Simulation summary

When Ti2PtAl3 (space group #65) ([100], [010] shear strain component = +1.5%) is calculated with PBEsol, the density of states within about 0.2 eV of the Fermi level is 0.690 states/eV per atom, the energy relative to the unstrained cell is 1.072 meV/atom and the shear stress is 1.509 GPa.

When α-W is calculated with rSCAN, the density of states within about 0.2 eV of the Fermi level is 0.444 states/eV per atom and the mean Fermi velocity is 8.234 10⁵ m/s.

When PdAl6 (space group #123) is calculated with LDA+SOC, the density of states within about 0.2 eV of the Fermi level is 0.408 states/eV per atom.

We ran mBEEF on GdH3 (space group #194) (-2% biaxial strain parallel to (0001)) and found that its density of states within about 0.2 eV of the Fermi level is 0.019 states/eV per atom, its largest spin moment on one atom is 6.847 μB, its energy relative to the unstrained cell is 6.876 meV/atom and its mean in-plane stress, positive in tension is -5.058 GPa.

When La2AgAuSn4 (space group #38) is calculated with SG4, the density of states within about 0.2 eV of the Fermi level is 0.430 states/eV per atom.

When IrAg2CuAl4 (space group #156) ((0001) in-plane biaxial strain of +1.5%, no out-of-plane cell relaxation) is calculated with r2SCAN, the density of states within about 0.2 eV of the Fermi level is 0.227 states/eV per atom, the energy relative to the unstrained cell is 6.498 meV/atom and the mean in-plane stress, positive in tension is 4.433 GPa.

When Nb2ZrSeTe5 (space group #156) (-1.2% biaxial strain parallel to (0001)) is calculated with r²SCAN+D3(BJ), the density of states within about 0.2 eV of the Fermi level is 0.606 states/eV per atom, the energy relative to the unstrained cell is 2.753 meV/atom and the mean in-plane stress, positive in tension is -1.405 GPa.

When PtAl3 (space group P63/mmc) is calculated with PBEsol (remark: doubtful), the density of states within about 0.2 eV of the Fermi level is 0.452 states/eV per atom.

When Ba3In2Bi4 (space group #12) is calculated with r2SCAN, the density of states within about 0.2 eV of the Fermi level is 0.151 states/eV per atom.

When YbPd2Pt (space group #123) (+1.6% biaxial strain parallel to (001)) is calculated with r²SCAN+D3(BJ)-ATM (remark: doubtful: the average over energy may be far from the value at the Fermi level itself, and can even change the other way), the density of states within about 0.2 eV of the Fermi level is 4.506 states/eV per atom.

When Au6PbBi (space group #25) is calculated with PBEsol, the density of states within about 0.2 eV of the Fermi level is 0.314 states/eV per atom, the shear modulus (Hill average) is 19.49 GPa, the Young's modulus (Hill average) is 54.98 GPa, the Poisson's ratio (Hill average) is 0.410, the longitudinal speed of sound in a polycrystal is 2.806 km/s and the transverse speed of sound in a polycrystal is 1.094 km/s.

When TiNiAl6 (space group #12) is calculated with LDA, the density of states within about 0.2 eV of the Fermi level is 0.418 states/eV per atom.